Formula & Case & Method & Remark & ETS − E(DB⁰) − E(H2S, gas) [eV] \\
\hline
SiO2 on (110) silicon & Si dangling bond (backed by three Si, a centre of the Pb family) near the interface, 0.9 Å into the Si from interface 1, total charge 0, reaction: Si• + H2S → Si-SH + H & DFT (r2SCAN) & one path at one site in one model; the bonds that change differ from those named; the released atom ends up bonded, not free; not checked against measurements & 0.95 \\